Calculations on Cu2SnS3 (space group Imm2) with LDA (remark: without LO-TO splitting) yield a highest Γ-point phonon frequency of 348 cm-1.
Calculations on gamma′-Ni4N (-1.2% isotropic strain within the (001) plane) with r2SCAN (remark: without LO-TO splitting) yield a highest Γ-point phonon frequency of 639 cm-1.
Calculations on IrInO4 (space group I41md) with HSE06 (remark: without LO-TO splitting) yield a highest Γ-point phonon frequency of 781 cm-1.
With HSE06, we obtain for Cd2HgZnSe3S (space group Pmm2) (-2.4% isotropic strain within the (001) plane) (remark: without LO-TO splitting) a highest Γ-point phonon frequency of 271 cm-1.
Calculations on InSnSb (space group P3m1) (under uniaxial strain of -0.75% in the [0001] direction) with r2SCAN (remark: without LO-TO splitting) yield a highest Γ-point phonon frequency of 125 cm-1.
Calculations on Al3PO7 (space group R3m) with PET-OMat-S (machine-learned potential) (remark: without LO-TO splitting) yield a highest Γ-point phonon frequency of 1143 cm-1.
Calculations on TiMoGeC3 (space group P3m1) (-0.8% isotropic strain within the (0001) plane) with PET-MAD-S 1.6 (machine-learned potential) (remark: without LO-TO splitting) yield a highest Γ-point phonon frequency of 745 cm-1.
Calculations on TaAu (space group Cmme) (pressurized to 10 GPa) with MACE-MPA-0 (machine-learned potential) (remark: doubtful: it relaxed to a cell whose proportions differ from the given one's by over 8%; without LO-TO splitting) yield a highest Γ-point phonon frequency of 146 cm-1.
Calculations on ordered Ge0.5Si2.5N4 (space group F-43m) (under uniaxial strain of -1.6% in the [111] direction) with PBEsol (remark: without LO-TO splitting) yield a highest Γ-point phonon frequency of 978 cm-1.
With r²SCAN+D3(BJ), we obtain for HfTi2S6 (space group P-31m) (-1% isotropic strain within the (0001) plane) (remark: without LO-TO splitting) a highest Γ-point phonon frequency of 366 cm-1.
With LC-ωPBE, we obtain for antifluorite Li2Te (space group Fm-3m) (-0.5% isotropic strain within the (001) plane) (remark: without LO-TO splitting) a highest Γ-point phonon frequency of 326 cm-1.
Calculations on HgGa2PbBr4 (space group C2/m) with PET-OMat-S (machine-learned potential) (remark: without LO-TO splitting) yield a highest Γ-point phonon frequency of 123 cm-1.